First-principles data

compound; case; functional; remark; transition-state energy relative to that on the clean surface, both referenced to the gas phase [eV]
SiH(CH₃)₃* dissociation into SiH(CH₃)₂* and CH₃* on F-precovered Ru(0001) (11.8 F/nm²); 1.02 nm² surface supercell; optB88-vdW//rev-vdW-DF2; "the same calculation in rev-vdW-DF2 missed its lab check on clean surfaces' barriers; only an estimate, as no saddle converged; the clean surface's value is doubtful"; 0.47
CH₃CH₂OH(ads) → CH₃CHOH(ads) + H(ads) on Rh(111) with 1.3 nm⁻² of preadsorbed hexafluoroacetylacetonate; 1.57 nm² cell, hfac: hexafluoroacetylacetonate; RPBE//rev-vdW-DF2; the clean surface's cell may differ in width; -0.14